We ran optB88-vdW on a neutral Al interstitial in Al7P2As3Sb2 [R3m] (56-atom cell, from the pure elements) (remark: doubtful: it includes the strain energy of another functional's geometry) and found that its defect formation enthalpy ΔHf is 2.86 eV. When neutral Fe on the Al site (Fe_Al) (14-fold site) in ZrFe4Al8 [C2/m, #12] (26-atom cell, from the pure elements) is calculated with r²SCAN, the defect formation enthalpy ΔHf is 0.63 eV.